MACE-MPA-0 (machine-learned potential) run on (1 1 0)-oriented VPtNi surface (space group Pmmm), film thickness 6.4 Å finished: surface energy = 1.92 J/m2
PBE run on Hg₂CdTe₃ (space group C2) finished: volume = 33.3 Å³/atom